Computed values

| Formula | Space group | Theory | Atomic volume [A^3/atom] |
|---|---|---|---|
| Mg2Lu2O5 | P63/mmc | MACE-MPA-0 (machine-learned potential) | 13.7 |
| MgHg4S3Te2 | R3m | PBEsol | 28.7 |
| Sc3Cd2In | P4/mmm | BEEF-vdW | 22.6 |
| Hf2Ta3N4 | P-3m1 | PET-OMat-S (machine-learned potential) | 12.1 |